First-principles data

PBEsol predicts that Fe7Al8 (C2221) has a formation energy of -0.3 eV atom⁻¹.
r2SCAN predicts that AuGeNbO5 (P3) has a formation energy of -1.9 eV atom⁻¹.
r2SCAN predicts that Mo4NiMg3N8 (P63/mmc) has a formation energy of -0.9 eV atom⁻¹.
r2SCAN predicts that Cr5Ge (Cmmm) has a formation energy of 0.0 eV atom⁻¹.
r²SCAN+rVV10 predicts that TaFe3Se5 (Pmm2) has a formation energy of -0.5 eV atom⁻¹.
r²SCAN+U predicts that MnFe3Rh4O12 (P-6m2) has a formation energy of -1.3 eV atom⁻¹.
r²SCAN+rVV10 predicts that Pd3Te2 (R32) has a formation energy of -0.4 eV atom⁻¹.
r²SCAN+rVV10 gives K4Mg2OsNbO6F6 (I4/mmm) a formation energy of -2.8 eV atom⁻¹.
r²SCAN+rVV10 predicts that CaC2As2 (Pm) has a formation energy of -0.5 eV atom⁻¹.
HSE06 gives Fe2GeO5 (Pnnm) a formation energy of -1.7 eV atom⁻¹.
r2SCAN gives Zn4Te3Se (Pmn21) a formation energy of -0.6 eV atom⁻¹.
r2SCAN predicts that GaCu3Mn4 (P4/mmm) has a formation energy of -0.1 eV atom⁻¹.
r²SCAN+rVV10 gives Co3P4 (C2/m) a formation energy of -0.5 eV atom⁻¹.
optB86b-vdW predicts that InAcSeS (I-4m2) has a formation energy of -1.4 eV atom⁻¹.
r²SCAN+rVV10 predicts that CdCu3SbS5 (Pm) has a formation energy of -0.4 eV atom⁻¹.
r2SCAN predicts that CoFeGe2 (P6/mmm) has a formation energy of 0.0 eV atom⁻¹.